Simulation summary

According to HSE06-D3(BJ)//r²SCAN+rVV10, the reaction Cl* + Hf(MeCp)2Me(OMe) → Me* + Hf(MeCp)2Cl(OMe) (Hf(MeCp)2Me(OMe) = methoxo(methyl)bis(methylcyclopentadienyl)hafnium) on m-HfO2(-111) with surface chlorine in both bridging (6.9 nm⁻²) and terminal (2.3 nm⁻²) positions (1.31 nm² supercell) (remark: not checked against measurements; includes the strain of a crowded layer) has a reaction energy with the products still adsorbed, referenced to the separated reactants of -0.73 eV, a reaction energy to the fully separated products, referenced to the separated reactants of 0.13 eV and an energy of desorption of the volatile product of 0.86 eV.